Simulation summary

crystal, space group, theory, density ρ [g cm⁻³], energy relative to competing phases [meV atom⁻¹], cohesive energy per atom [eV atom⁻¹]
SrLa4Ti4O15, "P-3c1, trigonal", r²SCAN, 6.08, 9, 6.89